Calculated properties

Calculations on C on O's site in beta-Ga2O3 in C2/m (charge -2, at a 4-fold site of O, Cs symmetry) with PBEsol at r2SCAN's lattice yield a mean distance from C to 2 Ga neighbours (for the defect's C) of 1.894 Å.